formula  space group  functional  result
Ce3CmV4O16  C222  r²SCAN+U  shortest V–O distance 1.71 angstrom; minimum Cm–O interatomic distance 2.40 angstrom; shortest Ce–O distance 2.42 angstrom
Ir$_{3}$Rh$_{4}$Mn$_{2}$  C2/m, #12  r2SCAN  shortest Mn–Ir distance 2.66 angstrom; shortest Rh–Ir distance 2.67 angstrom; shortest Mn–Rh distance 2.68 angstrom
Cs$_{2}$AgCmBr$_{6}$  Fm$\bar{3}$m, #225  r²SCAN+rVV10  shortest Ag–Br distance 2.80 angstrom; minimum Cm–Br interatomic distance 2.83 angstrom; shortest Cs–Br distance 3.98 angstrom
UInNaCl$_{6}$  P$\bar{3}$1c, #163  r²SCAN+U  shortest U–Cl distance 2.64 angstrom; shortest Na–Cl distance 2.81 angstrom; shortest In–Cl distance 3.18 angstrom